Simulation summary

Hf3ZrIn3 [P63/m] by DFT (r2SCAN) => lattice constant a 8.405 Å, lattice constant c 5.031 Å
tetragonal MoWTa6 [I4/mmm, tetragonal], V(Mo)^{×} center, supercell of 32 atoms by DFT (r2SCAN) => density of electronic states g(E) within roughly 0.4 eV on either side of the Fermi level 1.028 states/eV per atom
orthorhombic Ru2Si [Pnma, orthorhombic], Pb(Ru) center (site 2 of 2), substituted fraction x = 1/16 by AM05 => density of electronic states g(E) within roughly 0.4 eV on either side of the Fermi level 0.756 states/eV per atom
Mo2S2SeTe [P-6m2], neutral Se vacancy, 36-atom cell by PBE0-1/3 => theoretical max. energy gap near EF 1.335 eV, theoretical gap between the highest occupied and lowest unoccupied levels 1.335 eV, total magnetization of the cell 0.000 Bohr magnetons, maximum site-projected spin moment 0.004 Bohr magnetons